CuH2Ti2 (100) (space group #139), 4.7 Å thin film; DFT (PBEsol); calculated bandgap energy 0.00 eV
Mg2VO3 (space group Immm), S substituting for O (site 2 of 2), 1 in 18; mBEEF; total spin magnetic moment of the cell 0.000 μB; maximum atom-resolved spin moment 2.603 μB
Al4AsB4P2Sb5 (space group #1); r2SCAN meta-GGA; calculated density 4.500 g cm⁻³; average nearest-neighbor distance ⟨dNN⟩ 2.259 Å; unit-cell parameter a 7.231 Å; b 7.623 Å; lattice constant c 7.715 Å; mean nearest-neighbour (NN) distance of arsenic for a coordination number of 4 2.307 Å
Al4AsP2Sb (space group #82), Si_P (site 1 of 2), 1 in every 8 substituted; optB88-vdW (remark: doubtful); total spin magnetic moment of the cell 0.331 μB; maximum atom-resolved spin moment 0.111 μB
BiLiSn3Te5, (11-20)-oriented slab, ~9 Å thick, indexed on the ordered crystal's axes, outermost Sn replaced by Ge; DFT (PBEsol); ionization energy 4.62 eV
Sr2P2O7 (space group C2/m); HLE16 (remark: doubtful); orientationally averaged effective hole mass (harmonic average) 3.996 m_e
CuSO4 (space group P21/m), sheet, 3 layers; r2SCAN+D4 (remark: not the ground state); magnetization M 0.17 μ_B/atom
AlB8Nb2Ta (space group #191); vdW-DF-cx; density of states within about 0.4 eV of the Fermi energy 0.249 states/eV per atom
Al5Ga2InN8 (space group #21), neutral Al_Ga, 32-atom supercell, referenced to the pure elements; PBEsol+D3(BJ) (remark: doubtful: it includes the strain energy of another functional's geometry); ΔEf -1.68 eV
chalcopyrite silver aluminium diselenide; r2SCAN meta-GGA; calculated bandgap energy 1.76 eV [experiment: band gap = 2.55 eV (chalcopyrite)]
GaLa2Te (11-20) (space group #166), 4.3 Å thin film; HSE06 hybrid DFT; work function Φ 2.96 eV
AgPd5Sc4 (space group #123); r2SCAN meta-GGA; density of states within about 0.2 eV of the Fermi energy 0.531 states/eV per atom
SiGe3S4Se4 (space group P1); rev-vdW-DF2; formation energy -0.37 eV atom⁻¹
Nb6CuAsP (space group P-6); MS-PBEl; density of states within about 0.4 eV of the Fermi energy 0.757 states/eV per atom
Ba2GaPd4Sb3 (space group #115), neutral Va_Ba, 30-atom supercell, referenced to the pure elements; BEEF-vdW (remark: doubtful: it includes the strain energy of another functional's geometry); ΔEf 3.35 eV
AlAs2In4Sb3 (100) (space group #44), 6.6 Å thin film; HSE06 hybrid DFT; ionization energy 4.97 eV
AuGaSc (space group #187); rev-vdW-DF2; density of states within about 0.4 eV of the Fermi energy 0.521 states/eV per atom
In5S2SeTe2 (space group #12), neutral Se_Te, 30-atom supercell, referenced to the pure elements; HSE06 hybrid DFT (remark: doubtful: it includes the strain energy of another functional's geometry); ΔEf -0.42 eV
ZrTiSiGe (space group Pm), neutral Zr-on-Ti antisite (7-fold site), 32-atom cell, from the pure elements; PET-MAD-S 1.6 (machine-learned potential); ΔEf -0.41 eV
alpha-molybdenum diboride (11-20) (space group #191), 4.5 Å thin film; DFT (PBEsol); surface energy γ 2.61 J/m2
V8W (space group I4/mmm); DFT (PBEsol); softest optical mode frequency at q = 0 (negative if unstable) 130.2 cm-1
AlFe8 (space group #139), neutral Al_Fe (next to 2 Al and 12 Fe), Al-rich environment, 27 atoms per supercell; DFT-LDA (remark: doubtful: it includes the strain energy of another functional's geometry); ΔEf -0.96 eV
Hf2WTiC4 (space group R3m); PET-OMat-S (machine-learned potential); C44 199.4 GPa; νH 0.217; polycrystalline P-wave velocity 6.622 km s⁻¹; S-wave velocity of the polycrystalline material 3.981 km s⁻¹; Debye temperature (elastic) 583.0 K
Co4IrTa (space group #216), neutral Va_Co, calculated in a cell of 24 atoms; r2SCAN meta-GGA; density of states within about 0.4 eV of the Fermi energy 0.938 states/eV per atom; spin polarization P close to the Fermi level -50.91 %; total spin magnetic moment of the cell 26.77 μB; maximum atom-resolved spin moment 1.885 μB